Computed values

1. CsKSnSe2S [C2/m, no. 12]: r2SCAN+rVV10 calculated min. direct gap (incl. SOC) 2.35 eV
2. CsGe3TaO9 [P-6c2, no. 188]: r²SCAN calculated min. direct gap (incl. SOC) 4.39 eV
3. CsLiHgTe2 (cesium lithium mercury telluride) [I-4m2, no. 119]: r2SCAN+rVV10 calculated min. direct gap (incl. SOC) 0.90 eV
4. Cs2SnF6 [P-3m1]: r²SCAN calculated min. direct gap (incl. SOC) 6.63 eV
5. CsRa2BiO5 (cesium radium bismuth oxide) [Immm, no. 71]: r²SCAN calculated min. direct gap (incl. SOC) 1.82 eV
6. potassium trifluorostannate(II) [P-1, no. 2]: r²SCAN calculated min. direct gap (incl. SOC) 3.80 eV
7. KTlCl4 (potassium thallium chloride) [I41/a, no. 88]: r2SCAN+rVV10 calculated min. direct gap (incl. SOC) 2.72 eV
8. Cs2TlSb2Cl9 [P-3m1, no. 164]: r2SCAN+rVV10 calculated min. direct gap (incl. SOC) 2.33 eV